[rev-vdW-DF2] Hf(HCl)NCl on the Hf/N-terminated (100) surface of HfN (remark: the program warned about an electronic state): Hf–N bond length in the adsorbate = 1.91 Å